With hybrid DFT (HSE06), we obtain for Sc₄TiCd₅ (space group P4/mmm, #123) (+0.5% isotropic strain within the (110) plane) a near-Fermi-level density of states (DOS, window half-width ≈ 0.2 eV) of 0.535 states/eV per atom, a spin polarisation near the Fermi level of -4.91 % and a largest on-site spin moment of 1.183 μB.